Calculated properties

| crystal | system | theory | remark | net growth per cycle of iridium at a deposition temperature of 100 °C [atoms/nm²] | net growth per cycle of iridium at a deposition temperature of 200 °C [atoms/nm²] |
|---|---|---|---|---|---|
| CpIr(CO)2/purge/H<sub>2</sub>/purge sequence for thermal Ir ALD on Ir(100) | doses: 10 Pa for 2 s then 100 Pa for 10 s, with 5 s purges | a mean-field microkinetic model on rev-vdW-DF2 (worse than guessing on published processes) | this model missed its lab check; the precursor already loosens a ligand as it lands; the model has no sink for the precursor's carbon, so any that stays limits growth; no growth of Ir; that may be false, as this functional puts deposition too far uphill | 0.00 | 0.015 |